[r2SCAN] LaMgYZn (F-43m): wavelength (dip in reflectance) = 520 nm, reflectance (dip in reflectance) = 50 %
[r2SCAN] AuC2V3 (P63/mmc): wavelength (dip in reflectance) = 400 nm, reflectance (dip in reflectance) = 41 %